DFT results

Crystal; System; Functional; Remark; Result
SiCl4 adsorbed on H-terminated Si(100)-(2×1) with one H per dimer atom; 0.85 intact molecules per nm²; RPBE-D3//r2SCAN+rVV10; not checked against measurements; adsorption energy (negative if bound) -0.29 eV
HfCl4 adsorbed on GaN(0001) with OH on 3/4 of the top Ga atoms and H2O on the remaining 1/4; 0.95 intact molecules per nm²; RPA@PBEsol//r2SCAN+rVV10; "not checked against measurements; the slab has an unscreened polarization field; the surface is metastable, as it has a lower form; a bond of the surface opens"; adsorption energy (negative if bound) -1.95 eV
AlMe3 adsorbed on bare RuO2(110); coverage 0.85 per nm², intact; vdW-DF2; "the same calculation in r2SCAN+rVV10 missed its lab check; counts from the monomer, though the vapour can be largely dimers; at best metastable, as a reacted form is lower in r2SCAN+rVV10"; adsorption energy (negative if bound) -1.60 eV
CF3COOH adsorbed on α-cristobalite SiO2(101) with 4.9 single silanols per nm²; coverage 0.61 per nm², intact; rev-vdW-DF2//r2SCAN+rVV10; the same calculation in r2SCAN+rVV10 missed its lab check; adsorption energy (negative if bound) -0.82 eV
SiH2Br2 adspecies on the Si termination of NbSi2(10-12); -; rev-vdW-DF2; "this method missed its lab check; some starts fell apart, so it may be short-lived"; "adsorption energy (negative if bound) -1.05 eV; formation energy (against HBr(g), SiH4(g) and H2(g)) -2.57 eV"
H2O adsorbed on the silicon-terminated (112) face of tetragonal MoSi2 already covered with 14.5 oxygen atoms per square nanometer; 1.24 nm² surface supercell; r2SCAN+rVV10//rev-vdW-DF2; "the same calculation in rev-vdW-DF2 missed its lab check on clean surfaces; the surface itself rearranges; the layer has a lower arrangement that the search missed; may include a further rebuilding of the surface"; "adsorption energy (negative if bound) -1.42 eV; change in adsorption energy from the clean surface (positive if weaker) -0.86 eV"
HfCl4/α-Al2O3(1-102) (clean surface); 0.82 intact molecules per nm²; HSE06-D3//r2SCAN+rVV10; not checked against measurements; adsorption energy (negative if bound) -3.96 eV
CH2CCHCCH on the Ni/Si-terminated NiSi(010) surface (b < a < c setting); -; RPBE//rev-vdW-DF2; the same calculation in rev-vdW-DF2 missed its lab check; "adsorption energy (negative if bound) -3.07 eV; formation energy (against CH4(g) and H2(g)) 6.57 eV"